Simulation summary

According to r2SCAN+rVV10, the band of the Si-O stretch of OH bonded to Hf and Si (one mode per cell) at the reacting site after the step O-H* + HfCl4 → O-HfCl3* + HCl on α-cristobalite SiO2(101) surface with 4.9 single silanol groups per nm² (supercell cross-section 1.6 nm²) (remark: the product may have lower forms) has an average interatomic distance in the bonds that stretch of 1.675 angstrom and a Cartesian IFC between the bonded atoms in the bond direction of 18.7 eV/Å².